First-principles data

the reaction Si(CH3)2(OC(CH3)(CHC(CH3)(O)))* → Si(CH3)(OC(CH3)(CHC(CH3)(O)))* + CH3* on Mo(110) by RPBE//rev-vdW-DF2 → energy barrier for the surface reaction from the adsorbed initial state 0.56 eV
the reaction Ru(CO)3* → Ru(CO)2* + CO* on Ru(10-15) by r²SCAN+rVV10//rev-vdW-DF2 (remark: the same calculation in rev-vdW-DF2 missed its lab check) → energy barrier for the surface reaction from the adsorbed initial state 0.05 eV
surface reaction CH3CH2CH2_ads → CH3CH2CH_ads + H_ads on single-crystal Rh(111) by RPBE//rev-vdW-DF2 → energy barrier for the surface reaction from the adsorbed initial state 0.24 eV
the reaction C2H4* → 2 CH2* on Ir(211) by rev-vdW-DF2 (remark: this method missed its lab check) → energy barrier for the surface reaction from the adsorbed initial state 1.06 eV, transition-state energy referenced to the vapor-phase reactant -0.95 eV